1. F₃PdTl (space group Pm-3m, #221), neutral missing F atom, 40-atom cell: DFT-HSE06 (remark: doubtful: the cells may be in different spin or electronic states, so their differences needn't come from the stated change) density of states within about 0.4 eV of the Fermi level 0.195 states/eV per atom
2. FrScSe₂ (space group P6₃/mmc, #194), As incorporated on the Se sublattice, 1 in 16: DFT-r2SCAN lattice constant a 4.083 Å, lattice constant c 16.74 Å, mean distance from the doped site to its 3 nearest neighbours 2.742 Å, change in volume per atom 0.429 %
3. Os₂P₁₂Ru (space group P-1, #2): B3LYP onset of strong absorption (10 per μm) 3.002 eV, reflectance at 589 nm 34.43 %, refractive index at 589 nm 3.840, extinction coefficient at 589 nm 0.000, refractive index at 193 nm 2.973, extinction coefficient at 193 nm 3.119
4. Bi₂OSr₃ (space group Cmcm, #63), (110) surface plane, 11.3 Å film: DFT-r2SCAN mean distance to the nearest neighbour 2.636 Å, distance between the film's outermost nuclei 10.29 Å, shortest distance between two atoms 2.193 Å